| Compound | Case | Method | Remark | Result |
|---|---|---|---|---|
| an isolated pair of neutral V and Cd atoms | lowest electronic state found, head-on collision, by centre-of-mass energy | scalar-relativistic CCSD(T) | not checked against measurements | minimum internuclear distance at a collision energy of 1000 eV 0.604 Å; minimum internuclear distance at a collision energy of 3000 eV 0.420 Å |
| an isolated pair of neutral N and Ru atoms | lowest electronic state found, head-on collision, by centre-of-mass energy | scalar-relativistic ωB97M-V | not checked against measurements | minimum internuclear distance at a collision energy of 1 eV 1.239 Å; minimum internuclear distance at a collision energy of 3 eV 1.203 Å; minimum internuclear distance at a collision energy of 10 eV 1.116 Å; minimum internuclear distance at a collision energy of 30 eV 0.985 Å; minimum internuclear distance at a collision energy of 100 eV 0.804 Å; minimum internuclear distance at a collision energy of 300 eV 0.627 Å |
| free pair of neutral iron and osmium atoms | lowest electronic state found, head-on collision, vs. center-of-mass energy | scalar-relativistic Hartree-Fock | not checked against measurements; lacks spin-orbit coupling, which matters here | minimum internuclear distance at a collision energy of 3 eV 1.937 Å; minimum internuclear distance at a collision energy of 10 eV 1.655 Å; minimum internuclear distance at a collision energy of 30 eV 1.335 Å; minimum internuclear distance at a collision energy of 100 eV 1.067 Å |
| free pair of neutral fluorine and zirconium atoms | lowest electronic state found, head-on collision, vs. center-of-mass energy | scalar-relativistic PBE0 | not checked against measurements | minimum internuclear distance at a collision energy of 1 eV 1.378 Å; minimum internuclear distance at a collision energy of 3 eV 1.338 Å; minimum internuclear distance at a collision energy of 10 eV 1.236 Å; minimum internuclear distance at a collision energy of 30 eV 1.073 Å; minimum internuclear distance at a collision energy of 100 eV 0.854 Å; minimum internuclear distance at a collision energy of 300 eV 0.660 Å |